Calculated properties

compound	space group	case	functional	E_vac − E_CBM [eV]
CoSnY	Pnma, orthorhombic	(100) slab, 3.6 Å film	HSE06	3.2